Simulation summary

| Crystal | Case | Method | Remark | κL (⊥ c, 300 K) [W m⁻¹ K⁻¹] | Lattice thermal conductivity along the c axis at room temperature [W m⁻¹ K⁻¹] |
|---|---|---|---|---|---|
| 4H-silicon carbide | silicon-site vanadium, 4H polytype, quasi-cubic (k) Si site, charge -1, 2 unpaired electrons, no free-carrier scattering, 1e20 defects/cm³ | HSE06 (partly with r2SCAN force constants) + T-matrix and Boltzmann transport | the same calculation in r2SCAN missed its lab check on dopants that give free carriers; the defect's scattering is probably a little low; leaves out scattering by the defect's spin or reorientation; from a small supercell, whose images affect the defect strongly | 246 | 210 |